First-principles data

crystal & symmetry & case & method & density of states within about 0.2 eV of the Fermi level [states/eV per atom] \\
\hline
NiZnSn2 & P-3m1 & (11-20) surface, 6.2 Å film & GGA-PBEsol & 0.585 \\
cubic ZrB12 & #225 & (001) facet, 11.1 Å film & LDA & 0.165 \\